Simulation summary

When Ti12Ga3Ge [No. 47] is calculated with DFT-r2SCAN, the germanium 4s occupation number per atom is 1.4, the centroid of the occupied Ge 4s PDOS (EF = 0) is -9.40 eV, the germanium 4p occupation number per atom is 3.4 and the centroid of the occupied Ge 4p PDOS (EF = 0) is -3.33 eV.

When Sr3Cu2Si4 [No. 12] is calculated with DFT-r2SCAN, the copper 3d occupation number per atom is 9.8, the centroid of the occupied Cu 3d PDOS (EF = 0) is -3.25 eV, the silicon 3p occupation number per atom is 3.5 and the centroid of the occupied Si 3p PDOS (EF = 0) is -2.45 eV.

We ran r²SCAN+rVV10 on C16H22N2O4S [P1] and found that its carbon 2p occupation number per atom is 2.7, its centroid of the occupied C 2p PDOS (E_VBM = 0) is -5.25 eV, its hydrogen 1s occupation number per atom is 0.7, its centroid of the occupied H 1s PDOS (E_VBM = 0) is -5.43 eV, its oxygen 2p occupation number per atom is 4.5 and its centroid of the occupied O 2p PDOS (E_VBM = 0) is -4.11 eV.

We ran r²SCAN+rVV10 on C9H10ClNO3 [No. 9] and found that its carbon 2p occupation number per atom is 2.6, its centroid of the occupied C 2p PDOS (E_VBM = 0) is -4.40 eV, its hydrogen 1s occupation number per atom is 0.6, its centroid of the occupied H 1s PDOS (E_VBM = 0) is -5.82 eV, its oxygen 2p occupation number per atom is 4.7 and its centroid of the occupied O 2p PDOS (E_VBM = 0) is -3.57 eV.

When HfTaCN [No. 160] is calculated with DFT-r2SCAN, the nitrogen 2p occupation number per atom is 4.2 and the centroid of the occupied N 2p PDOS (EF = 0) is -5.71 eV.

We ran r²SCAN+rVV10 on Na2SbAsTe4 [No. 10] and found that its antimony 5s occupation number per atom is 2.0, its centroid of the occupied Sb 5s PDOS (E_VBM = 0) is -8.49 eV, its antimony 5p occupation number per atom is 2.6, its centroid of the occupied Sb 5p PDOS (E_VBM = 0) is -3.96 eV, its arsenic 4s occupation number per atom is 2.0 and its centroid of the occupied As 4s PDOS (E_VBM = 0) is -10.54 eV.

We ran DFT-r2SCAN on Sr3Ga2SbO9 [No. 164] and found that its gallium 4s occupation number per atom is 0.4, its centroid of the occupied Ga 4s PDOS (EF = 0) is -6.34 eV, its gallium 4p occupation number per atom is 0.7, its centroid of the occupied Ga 4p PDOS (EF = 0) is -3.89 eV, its antimony 5s occupation number per atom is 0.6 and its centroid of the occupied Sb 5s PDOS (EF = 0) is -8.19 eV.

We ran r²SCAN+rVV10 on Ba2ZnS3 [No. 62] and found that its barium 5p occupation number per atom is 6.0, its centroid of the occupied Ba 5p PDOS (E_VBM = 0) is -11.76 eV, its zinc 3d occupation number per atom is 10, its centroid of the occupied Zn 3d PDOS (E_VBM = 0) is -6.01 eV, its sulfur 3p occupation number per atom is 5.4 and its centroid of the occupied S 3p PDOS (E_VBM = 0) is -1.43 eV.

When Fe3Ni5 [No. 65] is calculated with DFT-r2SCAN, the iron 3d occupation number per atom is 6.7, the centroid of the occupied Fe 3d PDOS (EF = 0) is -3.29 eV, the nickel 3d occupation number per atom is 8.8 and the centroid of the occupied Ni 3d PDOS (EF = 0) is -2.46 eV.

When Y2CoNi2 [Immm] is calculated with DFT-r2SCAN, the yttrium 4d occupation number per atom is 2.2, the centroid of the occupied Y 4d PDOS (EF = 0) is -2.26 eV, the cobalt 3d occupation number per atom is 7.7, the centroid of the occupied Co 3d PDOS (EF = 0) is -2.70 eV, the nickel 3d occupation number per atom is 8.8 and the centroid of the occupied Ni 3d PDOS (EF = 0) is -2.22 eV.

When Ga2SbS4 [No. 126] is calculated with DFT-r2SCAN, the gallium 4s occupation number per atom is 0.9, the centroid of the occupied Ga 4s PDOS (E_VBM = 0) is -7.43 eV, the gallium 4p occupation number per atom is 1.6, the antimony 5s occupation number per atom is 1.9, the centroid of the occupied Sb 5s PDOS (E_VBM = 0) is -7.63 eV and the antimony 5p occupation number per atom is 2.5.

We ran DFT-r2SCAN on La2PtSi [No. 11] and found that its silicon 3p occupation number per atom is 3.0 and its centroid of the occupied Si 3p PDOS (EF = 0) is -2.09 eV.